monoclinic Sc2InAl3Mg3O12 (space group Cm, monoclinic) by DFT-r2SCAN -> volume 11 Å³ per atom
orthorhombic TlAlPAs (space group Pmm2, orthorhombic), on the lattice of InAlPAs by PET-OMat-S (machine-learned potential) -> lowest optical phonon at the zone centre (negative if imaginary) 55.09 cm⁻¹
cubic VMnCoGa intermetallic (space group P-43m, cubic) by DFT-PBE -> formation energy -0.3 eV per atom
monoclinic Pt3Cd3Sn2 intermetallic (space group Pm, monoclinic), +3% uniaxial strain along [001] by DFT-PBEsol -> volume 19 Å³ per atom
hexagonal Ru5Pt3 intermetallic (space group P-6m2, hexagonal), -1% biaxial strain in the (0001) plane by DFT-r2SCAN -> lattice constant a 2.699 Å, lattice constant c 17.88 Å, density 16.06 g/cm³, mean distance to the nearest neighbour 2.642 Å, shortest distance from Ru to its first shell of neighbours 2.596 Å, longest distance from Ru to its first shell of neighbours 2.757 Å
trigonal hafnium titanium oxide (Hf2TiO6) (space group P-3m1, trigonal) by DFT-PBEsol -> mean electron effective mass 1.81 electron masses
cubic ScN, +2% uniaxial strain along [001] by RPBE (remark: doubtful: the gap is so narrow that the bands may be crossed or inverted) -> theoretical smallest direct gap 0.962 eV [measured: unstrained ScN (rock-salt, Fm-3m): smallest direct gap 2.1 eV]
B2PN, sheet, -1.6% uniaxial strain along a shortest lattice vector by DFT-PBE -> electron affinity 3.1 eV